Computed values

compound, space group, case, method, computed electronic band gap [eV]
ScAgCuIn, "F-43m, no. 216", ε_biax = -1% in the (001) plane, r²SCAN+SOC, 0.00
AlPS3Se, "P1, no. 1", "under biaxial strain of +1.6% in the (001) plane, other dimensions fixed", HSE, 3.13